- bare Cu(100), reaction [C6H6N]* + Hf(NMe2)4 → NMe2* + [C6H6N]Hf(NMe2)3 (Hf(NMe2)4 = tetrakis(dimethylamido)hafnium) at a full inhibitor layer of aniline (bound by aniline → C6H6N* + ½ H2; 3.9 per nm²), 1.01 nm² cell, gas at 10 Pa: transition-state theory on rev-vdW-DF2//r²SCAN+rVV10 (remark: not checked against measurements; a surface atom is drawn up, over an unknown barrier; an inhibitor lifts off the surface, over an unknown barrier; an unconfirmed saddle; with estimated vibrations) log10 of the rate constant of the reaction from the adsorbed state in s⁻¹ (250 °C) -9.2
- amorphous SiO2 with a methylated surface, used as a model of SiOCH, having 2.8 Si-CH3 and 1.4 OH per square nanometer, reaction O-H* + Ru(EtCp)(NC4H4) → O-Ru(NC4H4)* + EtCpH (Ru(EtCp)(NC4H4) = (ethylcyclopentadienyl)(pyrrolyl)ruthenium), cell footprint 1.45 nm², gas pressure set to 10 Pa: transition-state theory on HSE06-D3(BJ)//r²SCAN+rVV10 (remark: r2SCAN+rVV10 missed its lab check on sticking probabilities; a lower path may exist; one patch of a glass that a learned potential made; the slab may have a lower form) log10 of the rate constant of the reaction from the adsorbed state in s⁻¹ (250 °C) -12.4
- pristine Ru(0001), reaction [C2F3O2]* + HfCl4 → Cl* + [C2F3O2]HfCl3* at a full inhibitor layer of CF3COOH (bound by CF3COOH → C2O2F3* + ½ H2; 6.3 per nm²), less one molecule per cell,, cell footprint 1.57 nm², gas pressure set to 10 Pa: transition-state theory on rev-vdW-DF2//r²SCAN+rVV10 (remark: not checked against measurements; from a constrained structure, not a true saddle; the top may be a constrained point on the way into the layer; with estimated vibrations) log10 of the rate constant of the reaction from the adsorbed state in s⁻¹ (250 °C) 0.3
- hydroxylated monoclinic HfO2(-111), with 2.3 terminal OH and 2.3 bridging OH per nm², reaction [C6H5N]H* + Hf(NMe2)4 → [C6H5N]Hf(NMe2)3* + HNMe2 (Hf(NMe2)4 = tetrakis(dimethylamido)hafnium) at a full inhibitor layer of aniline (bound by aniline + OH* → C6H6N* + H2O; 4.6 per nm²), less one molecule per cell,, 1.31 nm² cell, gas at 10 Pa: transition-state theory on rev-vdW-DF2//r²SCAN+rVV10 (remark: not checked against measurements; from a constrained structure, not a true saddle; with estimated vibrations) log10 of the rate constant of the reaction from the adsorbed state in s⁻¹ (250 °C) -33.9
- pristine TiN(100), reaction [C6H6O3P]* + Ru(tmm)(CO)3 → [C6H6O3P]Ru(tmm)(CO)2* + CO (Ru(tmm)(CO)3 = tricarbonyl(trimethylenemethane)ruthenium) at a full inhibitor layer of phenylphosphonic acid (bound by PhPO3H2 → PC6H6O3* + ½ H2; 4.5 per nm²), less one molecule per cell,, cell footprint 1.78 nm², gas pressure set to 10 Pa: transition-state theory on rev-vdW-DF2//r²SCAN+rVV10 (remark: not checked against measurements; a higher saddle may lie on the way; with estimated vibrations) log10 of the rate constant of the reaction from the adsorbed state in s⁻¹ (250 °C) -17.8
- pristine W(110), reaction Hf(NMe2)4 → Hf(NMe2)3* + NMe2* (Hf(NMe2)4 = tetrakis(dimethylamido)hafnium) at a full inhibitor layer of CF3C2H4SH (bound by CF3C2H4SH → C3H4SF3* + ½ H2; 6.1 per nm²), cell footprint 1.48 nm², gas pressure set to 10 Pa: transition-state theory on optB88-vdW//r²SCAN+rVV10 (remark: not checked against measurements; a surface atom is drawn up, over an unknown barrier; from a constrained structure, not a true saddle; with estimated vibrations) log10 of the rate constant of the reaction from the adsorbed state in s⁻¹ (250 °C) -84.7
- (0001) surface of wurtzite CoO bearing 5.7 bridging OH groups per square nanometre, representing cobalt native oxide, reaction HfCl4 → HfCl3* + Cl* at a full inhibitor layer of butylphosphonic acid (bound by BuPO3H2 → PC4H10O3* + H*; 2.8 per nm²), cell footprint 1.40 nm², gas pressure set to 10 Pa: transition-state theory on HSE06-D3(BJ)//r²SCAN+rVV10 (remark: not checked against measurements; a higher saddle may lie on the way; from a constrained structure, not a true saddle; with estimated vibrations) log10 of the rate constant of the reaction from the adsorbed state in s⁻¹ (250 °C) 7.4